Calculated properties

We ran r2SCAN meta-GGA on rock-salt NaF (space group Fm-3m) (+2% biaxial strain in the (001) plane, other dimensions held) and found that its ⟨dNN⟩ is 2.286 angstrom, its shortest Na–neighbor distance in the first coordination shell is 2.286 angstrom and its first-shell Na bond distance (max.) is 2.331 angstrom.
We ran DFT (PBEsol) on Ti3Nb2Al3 (space group P63/mcm) (+1.5% biaxial strain in the (10-10) plane, other dimensions held) and found that its ⟨dNN⟩ is 2.672 angstrom, its shortest Ti–neighbor distance in the first coordination shell is 2.682 angstrom and its first-shell Ti bond distance (max.) is 3.349 angstrom.
We ran DFT (PBEsol) on AlGa4N5 (space group R-3m) (on the lattice of Sc4AlN5) and found that its ⟨dNN⟩ is 2.190 angstrom and its average distance from the Ga site to its 6 nearest neighbors is 2.209 angstrom.
We ran r2SCAN+D3(BJ) on ZnSnCd2O4 (space group Pm) (+2.4% biaxial strain in the (001) plane, other dimensions held) and found that its ⟨dNN⟩ is 2.075 angstrom, its shortest Zn–neighbor distance in the first coordination shell is 1.956 angstrom and its first-shell Zn bond distance (max.) is 2.062 angstrom.
When PdPt3GeSi3 (space group Pm) (+2% uniaxial strain along [010], other dimensions held) is calculated with r2SCAN meta-GGA, the ⟨dNN⟩ is 2.437 angstrom, the shortest Pt–neighbor distance in the first coordination shell is 2.413 angstrom and the first-shell Pt bond distance (max.) is 3.050 angstrom.
When a 2D sheet of Sn2GeSe6 (+6% biaxial strain in its plane) is calculated with DFT (PBEsol), the ⟨dNN⟩ is 2.665 angstrom, the distance between the outermost atomic planes is 2.972 angstrom, the shortest Sn–neighbor distance in the first coordination shell is 2.770 angstrom and the first-shell Sn bond distance (max.) is 2.770 angstrom.
When PtRb2C2 (space group P-3m1) (on the lattice of Cs2PtC2) is calculated with r2SCAN meta-GGA, the ⟨dNN⟩ is 2.239 angstrom and the average distance from the Rb site to its 9 nearest neighbors is 3.562 angstrom.
We ran PBE+D3(BJ) on TaScSb2Cl2 (space group P2/m) (on the lattice of ScTaBi2Cl2) and found that its ⟨dNN⟩ is 2.635 angstrom and its average distance from the Sb site to its 5 nearest neighbors is 3.029 angstrom.
When MnSiF6 (space group P4/mmm) (on the lattice of MgSiF6) is calculated with rev-vdW-DF2, the ⟨dNN⟩ is 1.772 angstrom and the average distance from the Mn site to its 4 nearest neighbors is 1.848 angstrom.
We ran DFT (PBE) on GaInZnO4 (space group Imma) (on the lattice of CdInGaO4) and found that its ⟨dNN⟩ is 2.099 angstrom and its average distance from the Zn site to its 4 nearest neighbors is 2.131 angstrom.
We ran DFT (PBE) on CoMo3 (space group P4/mmm) (on the lattice of Fe3Co) and found that its ⟨dNN⟩ is 2.466 angstrom and its average distance from the Mo site to its 8 nearest neighbors is 2.466 angstrom.
When MoWSe4 (space group P-6m2) (+2.4% shear strain between [1-100] and [11-20]) is calculated with PBE+D3(BJ), the ⟨dNN⟩ is 2.523 angstrom, the shortest Se–neighbor distance in the first coordination shell is 2.519 angstrom and the first-shell Se bond distance (max.) is 2.545 angstrom.